First-principles data

BaWRe2N6 (Amm2) (spin-orbit: if heavy) was studied in derived from Eliashberg theory (on r²SCAN's linear response, with PBEsol's spin-orbit correction), where its depairing current density Jd of the defect-free crystal equals 33 MA/cm².